Computed values

- IrCo2 in No. 156, under biaxial strain of -1% in the (0001) plane: GGA-PBE unit-cell edge length a 2.617 Å, lattice constant c 12.36 Å, theoretical density 14.04 g/cm3, nearest-neighbor distance averaged over all atoms 2.528 Å, shortest Co nearest-neighbour distance 2.458 Å, d_max from Co to its first coordination shell 2.620 Å
- HfVTiO6 in P3m1, at 10 GPa: GGA-PBEsol total magnetic moment per atom 0.11 μ_B/atom
- MoReTe4, atomically thin sheet, uniaxial ε = +0.8% along the shortest lattice translation: DFT-LDA density of states within about 0.2 eV of the Fermi energy 0.354 states/eV per atom
- BePbAs2 in No. 160, under uniaxial strain of -3.6% in the [11-20] direction: PW91 density of states within about 0.2 eV of the Fermi energy 0.141 states/eV per atom
- Hf2TiSiO8 in No. 35, under biaxial strain of +2% in the (100) plane: GGA-PBE unit-cell edge length a 6.513 Å, cell length b 6.748 Å, lattice constant c 6.230 Å, theoretical density 6.804 g/cm3, nearest-neighbor distance averaged over all atoms 1.928 Å, shortest Si nearest-neighbour distance 1.807 Å
- B2 nickel monoaluminide in No. 221: r2SCAN meta-GGA bulk elastic modulus 177 GPa; vs observed: bulk modulus = 166 GPa
- PtAu7 in Fm-3m: PET-OMat-S (machine-learned potential) enthalpy of formation -0.01 eV/atom
- Nb2Co3Ag in No. 166: MACE-MPA-0 (machine-learned potential) bulk elastic modulus 182 GPa
- Sn2SbCl in No. 187: PET-OMAD-S (machine-learned potential) bulk elastic modulus 39 GPa
- Li3Te4VO12 in No. 1: GGA-PBE orientationally averaged effective hole mass (harmonic average) 2.181 mₑ
- CrOBr (chromium oxybromide), atomically thin sheet, biaxial in-plane strain ε = +3%: GGA-PBEsol conduction band minimum below the vacuum level 4.96 eV
- NaZn2 in No. 191, at a pressure of 16 GPa: SevenNet-0 (machine-learned potential) average volume per atom 15.1 Å3/atom